alpha-GdB3O6 by r²SCAN => average partial charge on gadolinium by Bader partitioning 2.30 e, average partial charge on boron by Bader partitioning 2.44 e, average partial charge on oxygen by Bader partitioning -1.60 e
La5Ru2Ag2 (space group Cmce, #64), 99Ru Mössbauer parameters by r²SCAN => Ru isomer shift δ (vs. Ru metal) 0.14 mm/s, quadrupole coupling eQV_zz at the Ru site 0.24 mm/s, electric field gradient Vzz at Ru 3.05 ×10²¹ V/m², ηQ(Ru) 0.95